indium phosphide (InP) [F-43m, No. 216], ordered alloy formed by replacing 1 out of every 8 P atoms with C, F-43m In8P7C cell, zero net charge, [111] tensile loading, transverse and shear stresses relaxed
functional: r²SCAN
distance between the In-P neighbours that the load stretches most (at 12.5% tensile strain): 2.870 Å
distance between the In-P neighbours that the load stretches most (at 15% tensile strain): 3.038 Å
distance between the In-P neighbours that the load stretches most (at 16.2% tensile strain): 3.159 Å
distance between the In-P neighbours that the load stretches most (at 17.5% tensile strain): 3.342 Å